Within r²SCAN+D3(BJ), an atomically thin sheet of monoclinic In2Ga2S3Se (space group Cm) (1L) is found to have a mean nearest-neighbour (NN) spacing of 2.388 angstrom, a distance between the outermost atomic planes of 5.020 angstrom, an a-axis length of 3.754 angstrom and a b-axis length of 6.518 angstrom.

tetragonal HfZrBi(110) surface (space group I4mm) (thickness t = 10.6 Å) was studied in r²SCAN, where its mean nearest-neighbour (NN) spacing equals 3.005 angstrom, its vertical distance between the film's topmost and bottommost nuclei equals 8.655 angstrom and its smallest interatomic separation equals 2.959 angstrom.

Within HSE06, the (001) surface of KLiO (space group Cmce) (9.6 Å film) is found to have a mean nearest-neighbour (NN) spacing of 2.051 angstrom, a vertical distance between the film's topmost and bottommost nuclei of 8.105 angstrom and a smallest interatomic separation of 1.703 angstrom.

Within PBEsol, the (11-20) surface of GdCuGe (space group P63/mmc) (4.2 Å film) is found to have a mean nearest-neighbour (NN) spacing of 2.549 angstrom, a vertical distance between the film's topmost and bottommost nuclei of 2.180 angstrom and a smallest interatomic separation of 2.416 angstrom.